DFT results

Formula & Symmetry & Functional & Remark & Mixing enthalpy with respect to Pm$\bar{3}$n Nb$_3$Ir and Pm$\bar{3}$n Nb$_3$Sn [meV/atom] \\
\hline
Nb6SnIr & Pm-3 & PET-OMAD-S (machine-learned potential) & doubtful: the cell and its end members may not have kept one structure & 25.90 \\